YF₃(010) carrying one additional YF₃ formula unit, reaction YCl3* → YCl3(g) at the added Y atom (originally bonded to 6 F), A = 1.66 nm² per surface cell by RPBE//r2SCAN+rVV10 (remark: not checked against measurements; a state may be metastable) → desorption energy of the etch product 1.01 eV
Ti₃AlC(001)/m-HfO₂(001)/Ti₃AlC(001) stack, interstitial B (0.6 Å outside the electrode's outer plane; nearest its centre are B at 0.0 Å, Al at 2.1 Å and Al at 2.1 Å) in a stack by PBEsol on r2SCAN geometries (remark: atoms' shifts narrowly missed their lab check; one small model of the interface; the stack's own moments are left out) → initial-state O 1s binding-energy shift caused by the defect (one atom 3.0 Å from the defect's centre, the lower in value of 2 sorts there) -0.12 eV, initial-state O 1s binding-energy shift caused by the defect (one atom 3.0 Å from the defect's centre, the higher in value of 2 sorts there) 0.01 eV, initial-state Hf 4f binding-energy shift caused by the defect (one atom 3.1 Å from the defect's centre) 0.00 eV, initial-state O 1s binding-energy shift caused by the defect (one atom 3.1 Å from the defect's centre) -0.12 eV, initial-state O 1s binding-energy shift caused by the defect (one atom 3.2 Å from the defect's centre) -0.17 eV, initial-state C 1s binding-energy shift caused by the defect (mean over 2 atoms 3.3 Å from the defect's centre) -0.04 eV
the reaction Rh(CH2CHCH2)3* → Rh(CH2CHCH2)2(CH2CHCH)* + H* on Rh(111) precovered with 7.6 CO per nm², 1.57 nm² cell by harmonic transition-state theory on r2SCAN+rVV10//rev-vdW-DF2 (remark: the same calculation in rev-vdW-DF2 missed its lab check on clean surfaces' barriers; any barrier to entering the layer is left out; the slab's lower magnetic state isn't used; may be too fast, as any rise to the separated fragments isn't counted) → log10 of the reaction probability per collision from the gas (300 °C, if the layer doesn't block it) 0.0
ordered Hf₀.₅Zr₀.₅O₂ (Pc, No. 7), defect pair of F at the O position and Y at the Hf position, polar orthorhombic polymorph, (001) planes occupied alternately by hafnium and zirconium, defect of net charge -2 at the oxygen position 2.04 to 2.16 Å from 2 Zr and 2.13 Å from 1 Hf by r2SCAN → Bader charge of O (one atom 3.3 Å from the defect's centre) -1.34 e, Bader charge of O (one atom 3.4 Å from the defect's centre) -1.35 e, Bader charge of O (one atom 3.5 Å from the defect's centre) -1.35 e, Bader charge of O (one atom 3.7 Å from the defect's centre) -1.32 e, Bader charge of O (one atom 3.8 Å from the defect's centre) -1.34 e, Bader charge of Zr (one atom 4.3 Å from the defect's centre) 2.65 e
aqueous conversion of [Ca(C3H3O4)(H2O)6]⁺ (dodecahedral, singlet, ligand bound by 2 carboxyl O, protonated at carboxyl O) to [Ca(C3H3O4)(H2O)7]⁺ (dodecahedral, singlet, ligand bound by 1 carboxyl O, protonated at carboxyl O), balanced by liquid water; ligand, in any protonation state: malonate by LC-ωPBE-D3(BJ)/SMD//B3LYP-D4 with no outer waters (remark: not checked against measurements) → standard Gibbs energy change at 25 °C 34.6 kJ/mol
stibnite Sb₂S₃, F at the S position, Wyckoff 4c, CN = 3 (Sb), d_avg = 2.75 Å by HSE06 (remark: this method missed its lab check) → transition level above valence band (+1/-1) 1.45 eV, transition level below conduction band (+1/-1) 0.39 eV
amorphous phase of In-Ga-Zn-O with 1:4:1 cation stoichiometry, O atom (bonded to 1 In and 2 Ga; 3.49 Å from the defect) at an O vacancy (charge 0; the missing O was bonded to 3 Ga; nearest metals Ga at 1.5 Å, Ga at 1.6 Å, Ga at 2.6 Å, Ga at 3.5 Å and Zn at 3.5 Å) by r2SCAN (remark: such values missed their lab check; a learned potential made the glass) → quadrupole coupling C_Q of ¹⁷O 5.35 MHz, field-gradient asymmetry η 0.40
amorphous phase of In-Ga-Zn-O with 1:3:2 cation stoichiometry, O atom (bonded to 2 Ga and 1 Zn; 2.97 Å from the defect) at interstitial H (charge -1; as a hydroxyl; nearest metals Ga at 2.4 Å, Ga at 2.7 Å, Ga at 2.7 Å, Zn at 2.7 Å and Zn at 2.7 Å) by r2SCAN (remark: not checked against measurements; a learned potential made the glass; metals trap two of the electrons, and in HSE06 such forms are almost never as stable as charge +1; includes a lasting rearrangement of the glass; without the cell's charged background, about 0.2 eV higher per unit of positive charge; with the core hole its sign may differ) → initial-state O 1s binding-energy shift (relative to its element's mean in the defect-free film) -0.13 eV, initial-state O 1s binding-energy shift (relative to the same atom without the defect) -0.29 eV
an adatom of Ta on free-standing monolayer 2H-MoS2 by r2SCAN+rVV10 (remark: the same atoms are lower as another defect; not checked against measurements) → formation energy when neutral (from bcc Ta) 4.90 eV
zinc-blende GeSi (F-43m), Rh on Si's site by r2SCAN with HSE06 band edges (remark: unreliable, as a larger cell changes the relaxation energy greatly) → relaxation energy (electron capture at charge +1) 0.14 eV
encounter complex of MoBr₄ and (CH₃)₂NNH₂ in the gas-phase protolysis yielding Mo(CH₃N(CH₃)NH)Br₃ and HBr, spin multiplicity 3 by PBE0-D3(BJ)//ωB97X-D3(BJ) (remark: not checked against measurements) → enthalpy at 298 K relative to the separated reactants -101.9 kJ/mol
tetragonal TiO₂ (P4₂/mnm, No. 136), (001) cleavage, rutile phase by r2SCAN (remark: this method missed its lab check; may depend on the slab's thickness; leaves out plastic flow and lattice trapping) → Griffith mode-I fracture toughness (lowest over the crack front's directions) 1.07 MPa m^0.5, Griffith mode-I fracture toughness (highest over the crack front's directions) 1.11 MPa m^0.5